DFT results

HfTaTi2Se8 (Cm), sheet, 1 layer by LDA -> work function φ 5.3 eV